DFT results

We ran PBEsol + a wind-force scattering model on the vacancy-mediated Si self-diffusion jump in ditantalum silicide (I4/mcm) (2.53 Å hop along (0, 0, 0.5) in fractional coordinates) (remark: the same calculation in r2SCAN missed its lab check; the calculated sign isn't robust; its sign is often wrong in transition metals) and found that its K (= Z*_w·ρ, j ∥ jump direction, negative along the electron flow) is -6 uOhm cm. We ran PBEsol + a wind-force scattering model on the vacancy-mediated Si self-diffusion jump in molybdenum disilicide (I4/mmm) (2.63 Å hop along (-0.5, -0.5, -0.17) in fractional coordinates) (remark: the same calculation in r2SCAN missed its lab check; the scattering model may not suit this case; may be far off, as the crystal has few carriers; its sign is often wrong in transition metals) and found that its K (= Z*_w·ρ, j ∥ jump direction, negative along the electron flow) is 40 uOhm cm. When the jump of one solute Si atom into a neighboring Ir vacancy in Ir (Fm-3m) (2.72 Å jump with fractional vector 0, 0.5, 0.5) is calculated with r2SCAN + a wind-force scattering model (remark: this method missed its lab check; its sign is often wrong in transition metals), the K (= Z*_w·ρ, j ∥ jump direction, negative along the electron flow) is 53 uOhm cm. When the vacancy-mediated Ni self-diffusion jump in Ni2Al3 (P-3m1) (2.72 Å hop along (0.33, 0.67, -0.29) in fractional coordinates) is calculated with LAK + a wind-force scattering model (remark: the same calculation in r2SCAN missed its lab check; its sign is often wrong in transition metals), the K (= Z*_w·ρ, j ∥ jump direction, negative along the electron flow) is -389 uOhm cm. When the exchange of a solute Mg atom with a neighboring W vacancy in tungsten (Im-3m) (2.74 Å hop along (0.5, 0.5, 0.5) in fractional coordinates) is calculated with PBEsol + a wind-force scattering model (remark: the same calculation in r2SCAN missed its lab check; the calculated sign isn't robust; its sign is often wrong in transition metals), the K (= Z*_w·ρ, j ∥ jump direction, negative along the electron flow) is 8 uOhm cm. We ran PBEsol + a wind-force scattering model on the vacancy-mediated Nb self-diffusion jump in niobium disilicide (P6222) (3.25 Å hop along (0.5, 0, -0.33) in fractional coordinates) (remark: the same calculation in r2SCAN missed its lab check; its sign is often wrong in transition metals) and found that its K (= Z*_w·ρ, j ∥ jump direction, negative along the electron flow) is -343 uOhm cm. When the vacancy-mediated Mo self-diffusion jump in Al8Mo3 (C2/m) (3.63 Å hop between equivalent Mo(4i) sites, fractional vector (0, -1, 0), β = 101°) is calculated with r2SCAN + a wind-force scattering model (remark: this method missed its lab check; the scattering model may not suit this case; may be far off, as the crystal has few carriers; the calculated sign isn't robust; its sign is often wrong in transition metals), the K (= Z*_w·ρ, j ∥ jump direction, negative along the electron flow) is 1062 uOhm cm. We ran RPBE + a wind-force scattering model on the exchange of a solute Mo atom with a neighboring Ru vacancy in ruthenium (P63/mmc) (2.7 Å hop along (1, 1, 0) in fractional coordinates) (remark: the same calculation in r2SCAN missed its lab check; its sign is often wrong in transition metals) and found that its K (= Z*_w·ρ, j ∥ jump direction, negative along the electron flow) is 165 uOhm cm. When the vacancy-mediated Si self-diffusion jump in lutetium monosilicide (Cmcm) (2.47 Å hop along (0, 0.16, -0.5) in fractional coordinates) is calculated with PBEsol + a wind-force scattering model (remark: the same calculation in r2SCAN missed its lab check; its sign is often wrong in transition metals), the K (= Z*_w·ρ, j ∥ jump direction, negative along the electron flow) is 70 uOhm cm. We ran RPBE + a wind-force scattering model on the exchange of a solute Sn atom with a neighboring Au vacancy in gold (Fm-3m) (2.92 Å hop along (0, 0.5, 0.5) in fractional coordinates) (remark: the same calculation in r2SCAN missed its lab check) and found that its K (= Z*_w·ρ, j ∥ jump direction, negative along the electron flow) is -320 uOhm cm. We ran RPBE + a wind-force scattering model on the jump of one solute Sb atom into a neighboring Ta vacancy in Ta (Im-3m) (2.86 Å jump with fractional vector 0.5, 0.5, 0.5) (remark: the same calculation in r2SCAN missed its lab check; its sign is often wrong in transition metals) and found that its K (= Z*_w·ρ, j ∥ jump direction, negative along the electron flow) is 114 uOhm cm. When the vacancy-mediated Al self-diffusion jump in Al3Ni (Pnma) (jump from Al Wyckoff position 8d to an equivalent position, length 2.72 Å, displacement [-0.34, 0.11, 0.27] in units of the cell vectors) is calculated with RPBE + a wind-force scattering model (remark: the same calculation in r2SCAN missed its lab check; its sign is often wrong in transition metals), the K (= Z*_w·ρ, j ∥ jump direction, negative along the electron flow) is -114 uOhm cm.